With DFT-PBEsol, we obtain for orthorhombic CaGe (Cmcm) a near-Fermi-level density of states (DOS, window half-width ≈ 0.2 eV) of 0.456 states/eV per atom and an avg. Fermi velocity v_F of 4.168 10⁵ m/s.

With DFT-PBEsol, we obtain for tetragonal GePb2C2Sn (I-4m2) a ρ_calc of 8.054 g/cm^3, a nearest-neighbor distance averaged over all atoms of 2.348 Å, a cell length a of 3.628 Å, a lattice parameter c of 19.73 Å and an average nearest-neighbor distance at the 2-coordinate Pb site of 2.293 Å.